Calculated properties

Compound	Case	Method	Remark	Result
the reaction CH3C(O)CHC(CH2)O* → CH3C(O)CHCCH2* + O* on Mo(321)	-	RPBE//rev-vdW-DF2	-	activation energy from the adsorbed reactant 0.40 eV
phosphosilicate glass with one P to eight Si (modelled as Si32P4O74)	one Kr atom, at one cell's bottleneck, in a ring of 7 Si, 2 P and 9 O atoms, centred 1.93 Å from the nearest atom of the undisturbed glass, closest contact Kr to O 2.66 Å, at the transition state	r²SCAN+rVV10	the glass is a bond-switching model	net Bader charge of the krypton atom 0.02 e; maximum host-atom displacement 0.87 angstrom; glass deformation energy E_def 0.99 eV
InGaZnO₄ in the amorphous state	O atom (bonded to 1 Ga and 2 Zn; to 1 In, 1 Ga and 2 Zn without the defect; 2.25 Å from the defect) at interstitial H (charge -1; as a hydroxyl; nearest metals Zn at 2.4 Å, Ga at 2.6 Å, In at 2.6 Å, In at 2.9 Å and Zn at 3.2 Å)	DFT (r2SCAN)	not checked against measurements; a learned potential made the glass; it may ionize in a larger cell; metals trap two of the electrons, and in HSE06 such forms are almost never as stable as charge +1; includes a lasting rearrangement of the glass; without the cell's charged background, about 0.2 eV higher per unit of positive charge; with the core hole its sign may differ	O 1s XPS binding energy shift (initial-state approximation) referenced to the mean of all O sites in the defect-free film -0.33 eV; ΔEB(O 1s, initial state) with respect to the same site in the defect-free cell -0.45 eV
polar orthorhombic (Pca21) Hf₀.₅Zr₀.₅O₂ with Gd on 12.5% of the cation sites and Nb on 12.5% of the cation sites	fully relaxed, one Hf₁₂Zr₁₂Gd₄Nb₄O₆₄ SQS, uniform switching through the tetragonal P4_2/nmc structure	DFT (LDA)	not checked against measurements	polarization switching barrier 30.5 meV per formula unit; energy of the switched state referenced to the as-built state, dopants staying on the same sites -4.9 meV per formula unit; spontaneous polarisation along c, taken as half the switched charge 55.8 μC/cm2